{"formula": "monoclinic SnZnO₃", "sg": "#12", "case": "ε_biax = +1.6% in the (100) plane", "xc": "rigid-ion Morse (force field)", "energy difference ΔE with respect to the unstrained lattice [meV per atom]": 4.188, "average of the two in-plane principal stresses (tension taken as positive) [GPa]": 3.439}
{"formula": "SiO2", "sg": "C2221", "case": "-1% biaxial strain in the (001) plane", "xc": "GGA-PBE", "energy difference ΔE with respect to the unstrained lattice [meV per atom]": 0.633, "average of the two in-plane principal stresses (tension taken as positive) [GPa]": -0.681}
{"formula": "orthorhombic GaIn₃PAs₃", "sg": "#25", "case": "+1.5% strain along [100], no Poisson relaxation", "xc": "PET-OMat-S (machine-learned potential)", "energy difference ΔE with respect to the unstrained lattice [meV per atom]": 1.843, "uniaxial stress (tension positive) [GPa]": 1.421}
{"formula": "orthorhombic PtPdTe₂", "sg": "#47", "case": "uniaxial strain ∥ [001]: +3%", "xc": "PET-OMat-S (machine-learned potential)", "energy difference ΔE with respect to the unstrained lattice [meV per atom]": 4.687, "uniaxial stress (tension positive) [GPa]": 1.838}
{"formula": "trigonal Al₂Ti₃V₃C₄", "sg": "#156", "case": "strained +1.5% in shear between [0001] and [11̄00]", "xc": "MACE-MPA-0 (machine-learned potential)", "energy difference ΔE with respect to the unstrained lattice [meV per atom]": 1.058, "shear stress σ_s [GPa]": 1.908}
{"formula": "orthorhombic AlInScN₃", "sg": "#44", "case": "-1.5% strain along [001], no Poisson relaxation", "xc": "GGA-PBE", "energy difference ΔE with respect to the unstrained lattice [meV per atom]": 3.151, "uniaxial stress (tension positive) [GPa]": -6.171}
{"formula": "rhombohedral CdPbTe₂", "sg": "#166", "case": "ε_biax = -0.5% in the (112̄0) plane", "xc": "PET-OMAD-S (machine-learned potential)", "energy difference ΔE with respect to the unstrained lattice [meV per atom]": 0.358, "average of the two in-plane principal stresses (tension taken as positive) [GPa]": -0.365}
{"formula": "HfTiZr2O8", "sg": "P-42m", "case": "+1.5% uniaxial strain along [001]", "xc": "PET-MAD-S 1.6 (machine-learned potential)", "energy difference ΔE with respect to the unstrained lattice [meV per atom]": 1.912, "uniaxial stress (tension positive) [GPa]": 3.648}
{"formula": "orthorhombic Ga₈PAs₆Sb", "sg": "#25", "case": "biaxially strained by +2% in the (001) plane, cell otherwise fixed", "xc": "PET-OMAD-S (machine-learned potential)", "energy difference ΔE with respect to the unstrained lattice [meV per atom]": 7.803, "average of the two in-plane principal stresses (tension taken as positive) [GPa]": 2.592}
{"formula": "hexagonal Ga₃AlB₄N₄P₄", "sg": "#187", "case": "ε_biax = +1% in the (0001) plane", "xc": "PET-OMat-S+D3(BJ) (machine-learned potential)", "energy difference ΔE with respect to the unstrained lattice [meV per atom]": 4.972, "average of the two in-plane principal stresses (tension taken as positive) [GPa]": 5.420}
{"formula": "1T-HfSe₂", "sg": "#164", "case": "strained +1.2% in shear between [112̄0] and [0001]", "xc": "MACE-MPA-0+D3(BJ) (machine-learned potential)", "energy difference ΔE with respect to the unstrained lattice [meV per atom]": 0.145, "shear stress σ_s [GPa]": 0.161}
{"formula": "spinel Cr₂NiO₄", "sg": "#227", "case": "biaxially strained by +4.5% in the (001) plane, cell otherwise fixed", "xc": "MACE-MPA-0 (machine-learned potential)", "energy difference ΔE with respect to the unstrained lattice [meV per atom]": 54.10, "average of the two in-plane principal stresses (tension taken as positive) [GPa]": 15.59}